Computed values

Compound; Case; Functional; Remark; Arsenic-75 quadrupolar coupling constant CQ [MHz]
ZB GaAs; Ga_As-S_As, charge 0, spin 1/2, about C1 symmetry, nucleus: As with 4 Ga at 2.45 to 2.49 Å, 3.94 Å from the atom with the most spin; PBEsol on HSE06 geometries; "sensitive to the k-mesh; the sign means little, as η is near 1"; -18.6